PET-MAD-S 1.6 (machine-learned potential) run on orthorhombic ordered MoSTe0.5Se0.5 (Imm2) finished: bulk elastic modulus = 58 GPa
PET-OMat-S (machine-learned potential) run on tetragonal BeGeTe4Tl2 (I-42m) (remark: without LO-TO splitting) finished: highest optical phonon frequency at Γ = 412 cm-1
HSE12 run on tetragonal AsCaIn (P4/nmm), (110)-oriented surface, slab thickness = 11.7 Å finished: work function = 4.35 eV
MACE-MPA-0 (machine-learned potential) run on orthorhombic BiLa4Mg4O2Sb3 (Amm2) finished: shear sound speed (polycrystalline) = 2.153 km/s, Debye temperature from elastic constants = 247.5 K
r²SCAN run on monoclinic BeP2 (C2/c), Pb(P) (site 1 of 5), substitution level 1/16 (remark: doubtful) finished: substitution energy = 2.58 eV
r²SCAN run on hexagonal Rh2Sn3 (P6_3/mmc) finished: density of states within about 0.2 eV of the Fermi energy = 0.357 states/eV per atom
HSE run on K2AcLaS4 (P2/m), neutral Ac vacancy, 32-atom cell finished: calculated max. energy gap near E_F = 2.742 eV, calculated highest occupied to lowest unoccupied eigenvalue gap = 0.350 eV, M_tot per cell = 3 Bohr magnetons, largest on-site spin moment = 0.499 Bohr magnetons
GGA-PBEsol run on trigonal CoRh2 (P-3m1) finished: density of states within about 0.2 eV of the Fermi energy = 1.284 states/eV per atom, spin polarization near the Fermi level = -13.42 %, VRH shear modulus G = 149.3 GPa, Hill Young's modulus E_H = 378.0 GPa, c11 = 505.7 GPa, c12 = 170.3 GPa
GGA-PBEsol run on Nb4O5 (P42/nmc), (001) surface, 7.2 Å film finished: specific surface energy = 2.14 J/m²
PET-OMAD-S (machine-learned potential) run on rhombohedral C5MoTi2Zr2 (R3m), Zr(Mo)^{0}, 40-atom cell, μ_i = μ_i(pure element) finished: formation enthalpy = -1.59 eV
BEEF-vdW run on MAX-phase AlNTi2, P(N), substitution level 1/8 (remark: doubtful: it includes the strain energy of another functional's geometry) finished: substitution energy = 3.12 eV
r2SCAN+D3(BJ) run on rhombohedral CaI2 (R-3m), 2D slab, 1L finished: valence band maximum below the vacuum level = 7.03 eV
HSE run on cubic ordered Ta0.5Nb0.5W (Fm-3m), (110)-oriented surface, slab thickness = 11.3 Å finished: calculated energy gap = 0.00 eV
r²SCAN run on Hf3TiC2N2 (P4/mmm), neutral N-on-C antisite (next to 6 Hf), 32-atom cell finished: density of states within about 0.4 eV of the Fermi energy = 0.297 states/eV per atom
PET-MAD-S 1.6 (machine-learned potential) run on monoclinic AgAl2Au3Hg2Sc8 (Cm) finished: E_form = -0.60 eV/atom
OFR2 run on tetragonal As2BaCuMg (I-4m2) finished: calculated energy gap = 0.00 eV